DFT results

rSCAN predicts that Bi2Ge2O7 (space group Fd-3m) has an orientationally averaged effective hole mass (harmonic average) of 2.748 mₑ.
DFT (LDA) predicts that L12 In3Sc (remark: doubtful) has an electronic DOS in a window of about ±0.2 eV centered on the Fermi energy of 0.515 states/eV per atom and a ⟨v_F⟩ of 5.721 10⁵ m/s.
DFT (PBEsol) predicts that a (001) slab of Pt2GeSi (about 11 Å thick (on the ordered crystal's own axes), with C for the outermost Si) has an E_vac − E_F of 4.56 eV.
PET-OMat-S (machine-learned potential) predicts that a (11-20)-oriented surface of WZ AlAs (8.1 Å film) has a γ_surf of 0.63 J/m^2.
DFT (PBEsol) gives the (10-10) surface of Pd2Si (space group P-62m) (5.6 Å film) an E_vac − E_F of 4.76 eV. Measurements on Pd2Si (P-62m) find a work function of 5.1 eV (approximate mid-value of reported values).
DFT (LDA) predicts that Al3In3Sb5P (space group Cm) has an enthalpy of mixing ΔH_mix from the R3m end members InAlSb2 and InAlP2 of 11.77 meV/atom.
MACE-MPA-0+D3(BJ) (machine-learned potential) predicts that a sheet of 2H-SnS2 (space group P-3m1) (4 layers) has a cleaving energy of 0.35 J/m^2.
DFT (PBE) gives a neutral Li vacancy (14-fold site) in LiH2N (space group C2) (32-atom cell) a theoretical max. energy gap near E_F of 2.864 eV and a theoretical HOMO-LUMO gap of 0.000 eV.
HSE06@PBE gives a (0001)-oriented surface of corundum-type In2O3 (7.2 Å film) a theoretical smallest valence-to-conduction band gap at the same k-point of 3.153 eV. In the lab, bulk In2O3 (cubic, Ia-3) shows a band gap of 2.8 eV.
PBE0@PBE predicts that HfSiGeN4 (space group Cm) has a theoretical band gap E_g of 3.67 eV.
DFT (PBE) gives a (110)-oriented surface of Heusler InCu2Sc (11.2 Å film) (remark: doubtful: it includes the strain energy of another functional's geometry) a γ_surf of 1.27 J/m^2.
DFT (LDA) predicts that a freestanding sheet of PtSn2S3Se3 (space group Cm) (2 layers) (remark: doubtful) has a CBM depth below vacuum of 5.06 eV.
DFT (PBEsol) predicts that neutral antisite gallium on the aluminum sublattice (GaAl) in AlGaO3 (space group R-3) (40-atom cell) has an average outward movement of the atoms coordinating the defect site of 0.054 Å and a max. displacement of host atoms of 0.068 Å.
r2SCAN+D4 predicts that the (11-20) surface of MgCd2Te3 (space group P3m1) (4.7 Å film) (remark: doubtful: it includes the strain energy of another functional's geometry) has a γ_surf of 0.32 J/m^2.
DFT (PBE) predicts that a (11-20)-oriented surface of HgGeNAs (space group P3m1) (7.7 Å film) has an average nearest-neighbor distance of 2.063 Å, a height difference between the highest and lowest nuclei in the film of 6.420 Å and a shortest nearest-neighbor distance of 1.768 Å.
DFT (PBEsol) predicts that a neutral missing titanium atom (VTi) in TiHfO4 (space group Pmc21) (24-atom cell) has a total spin moment per cell of 2 μB and a maximum site-projected spin moment of 0.697 μB.